Computed values

According to r2SCAN meta-GGA, PdSe (space group P42/m) has a density of electronic states g(E) within roughly 0.4 eV on either side of the Fermi level of 0.353 states/eV per atom.
At the HSEsol level, Ni-site Au in orthorhombic NiRu2 (space group Cmcm) (substitution level 1/12) shows a density of electronic states g(E) within roughly 0.4 eV on either side of the Fermi level of 0.826 states/eV per atom.
According to r²SCAN+SOC, a neutral Y monovacancy in trigonal AlCuMg3PdY3 (space group P3) (27-atom supercell) has a density of electronic states g(E) within roughly 0.4 eV on either side of the Fermi level of 0.686 states/eV per atom.
At the HISS level, a neutral O interstitial in Pt5Cu (space group P4/mmm) (24-atom cell) shows a density of electronic states g(E) within roughly 0.4 eV on either side of the Fermi level of 0.840 states/eV per atom.
At the vdW-DF2 level, a neutral Si monovacancy (3-fold site) in monoclinic Au2Si3Y2 (space group P21/m) (28-atom supercell) shows a density of electronic states g(E) within roughly 0.4 eV on either side of the Fermi level of 0.330 states/eV per atom.
At the vdW-DF-cx level, In substituting for Al in SrNi3Al2 (space group P6/mmm) (1 in 12) shows a density of electronic states g(E) within roughly 0.4 eV on either side of the Fermi level of 0.465 states/eV per atom.
At the r²SCAN+rVV10 level, Sc-site Ca in CrB-type ScSi (substitution level 1/14) shows a density of electronic states g(E) within roughly 0.4 eV on either side of the Fermi level of 0.486 states/eV per atom.
At the r²SCAN+D3(BJ)-ATM level, a neutral Te monovacancy (site 3 of 5) in triclinic Hf3Se5Sn2Te5 (space group P1) (30-atom supercell) shows a density of electronic states g(E) within roughly 0.4 eV on either side of the Fermi level of 0.220 states/eV per atom.